[r²SCAN] Pd7Bi3 [C2/m, monoclinic]: ε_1 at 633 nm = -6.9, imaginary part of the dielectric function at 633 nm = 25
[r²SCAN] V4AuInC2 [P-6m2]: ε_1 at 633 nm = -1.0, imaginary part of the dielectric function at 633 nm = 29
[r²SCAN] MnRuAs [P-62m, hexagonal]: ε_1 at 633 nm = 11, imaginary part of the dielectric function at 633 nm = 21
[r²SCAN] YPd4Ge2 [P42/mnm, tetragonal]: ε_1 at 633 nm = -7.8, imaginary part of the dielectric function at 633 nm = 14
[r²SCAN] Pr2MgGe2 [P4/mbm, tetragonal]: ε_1 at 633 nm = 12, imaginary part of the dielectric function at 633 nm = 19
[r²SCAN] Cu6MgO8 [Fm-3m]: ε_1 at 633 nm = 5.1, imaginary part of the dielectric function at 633 nm = 5.8
[r²SCAN] Mg5Ag4Au [P4/mmm, tetragonal]: ε_1 at 633 nm = -18, imaginary part of the dielectric function at 633 nm = 21
[r²SCAN] Sc6FeGa2 [P-62m]: ε_1 at 633 nm = 0.07, imaginary part of the dielectric function at 633 nm = 13
[r²SCAN] Y2Cu3Al5 [Ibam, orthorhombic]: ε_1 at 633 nm = 1.3, imaginary part of the dielectric function at 633 nm = 14
[r²SCAN] Zr2NbZn [P4/mmm]: ε_1 at 633 nm = 0.45, imaginary part of the dielectric function at 633 nm = 18
[r²SCAN] Zr4CuGe [I422, tetragonal]: ε_1 at 633 nm = -2.8, imaginary part of the dielectric function at 633 nm = 16
[r²SCAN] GaHf5S8 [C2/m, monoclinic]: ε_1 at 633 nm = 1.7, imaginary part of the dielectric function at 633 nm = 4.4
[r²SCAN] Pt3In2Sn2 [C2/m]: ε_1 at 633 nm = -4.8, imaginary part of the dielectric function at 633 nm = 16
[r²SCAN] PrMgPt [P-62m]: ε_1 at 633 nm = -4.6, imaginary part of the dielectric function at 633 nm = 20
[r²SCAN] ordered SrGa2.5Al1.5 [Ibam, orthorhombic]: ε_1 at 633 nm = 5.0, imaginary part of the dielectric function at 633 nm = 28
[r2SCAN+rVV10] 2H-NbTe2: ε_1 at 633 nm = 15, imaginary part of the dielectric function at 633 nm = 8.3